First-principles data

Formula; System; Functional; Remark; Mg 2p3/2 BE shift from the substrate signal [eV]
clean MgO(100) slab; "surface Mg atom (bonded to 5 O, and to F of the adsorbate; 2.2 Å below the adsorbate-free surface's top heavy atom) beside reacted F2 (split into 2 × F (on Mg)), θ = 0.71 nm⁻²"; HSE06 ΔSCF on r²SCAN+rVV10 geometries; "its lab check passed, but had no case like this; other products may be lower"; 0.14